DFT results

Compound; Symmetry; Functional; Result
CsSbS6; Pmn21; r²SCAN+rVV10; "ρ 3.08 g/cc; decomposition energy ΔEd (compound minus competing phases) 77 meV atom⁻¹; atomisation energy per atom 3.14 eV/atom"
Zr2Ga4Sc3NaN10; R3m; r2SCAN; "ρ 5.30 g/cc; decomposition energy ΔEd (compound minus competing phases) 35 meV atom⁻¹; atomisation energy per atom 5.55 eV/atom; DOS at EF 0.05 per eV per atom"
Y6Ni3Rh3Bi4Sb2; Pmm2; r2SCAN; "ρ 8.41 g/cc; decomposition energy ΔEd (compound minus competing phases) 23 meV atom⁻¹; atomisation energy per atom 4.71 eV/atom; DOS at EF 0.73 per eV per atom"
Sn4Rh2MnRb3O14; P-1; r2SCAN; "ρ 5.05 g/cc; decomposition energy ΔEd (compound minus competing phases) 22 meV atom⁻¹; atomisation energy per atom 4.58 eV/atom"